Compound	Symmetry	Case	Functional	Seebeck coefficient at 300 K (doping 1e+18 per cm³) [μV/K]	Seebeck coefficient at 300 K (doping 1e+19 per cm³) [μV/K]	Seebeck coefficient at 300 K (doping 1e+20 per cm³) [μV/K]
CsAg3S2	C2/m	electrons	HSE06+SOC	-333	-151	-44